crystal & system & theory & remark & partial charge of the attacked arsenic from Bader analysis [e] & net atomic charge of the leaving As from Bader analysis [e] \\
\hline
amorphous phase of As2Se3 & reaction As-As + H2O → As-OH + H-As of one molecule with one As-As bond, at one 2.57 Å bond picked for a low transition state and for a low product, with the attacked As bonded to 2 Se and 1 As, and the leaving As to 2 Se and 1 As at angles of 97° and 98° to the bond, before the molecule comes & r²SCAN+rVV10 & a learned potential made the glass & 0.33 & 0.36 \\